At the HSE12 level, the (11-20) surface of CaAlSiH (P3m1) (10.3 Å film) shows an electron affinity χ of 3.5 eV.

According to hybrid DFT (HSE06), the (001) surface of Ra2GeO4 (I4/mmm) (13.3 Å film) has an electron affinity χ of 0.7 eV.

According to r2SCAN+D3(BJ), the CaAg$_2$SiSe$_4$(1 0 0) surface (I222, No. 23) (10.6 Å thick film) has an electron affinity χ of 4.3 eV.

According to DFT (LDA), a sheet of BiSe2 (C2/m) (2 layers) has an electron affinity χ of 4.3 eV.